Computed values

| formula | space group | theory | result |
|---|---|---|---|
| Pt$_2$AgZn | Pmm2 | DFT (r2SCAN) | volume 15.3 Å³ per atom |
| Zn$_2$HgTe$_3$ | I2$_1$2$_1$2$_1$ | DFT (r2SCAN) | energy of mixing from ZnTe and HgTe in the P6422 structure 11.12 meV/atom |